DFT results

1. tetragonal ordered Sc0.8Ga0.2N (I-4m2): r2SCAN average electron effective mass 0.98 m_e
2. trigonal ordered In0.25Al0.75Sb0.25As0.75 (P3m1), ε_biax = -2% in the (0001) plane: r2SCAN average electron effective mass 0.11 m_e
3. MgAl2PbO6 (R3): optPBE-vdW average electron effective mass 0.33 m_e
4. CaS2C2O6F6 (R-3), +2.4% biaxial strain in the (0001) plane: rev-vdW-DF2 average electron effective mass 0.86 m_e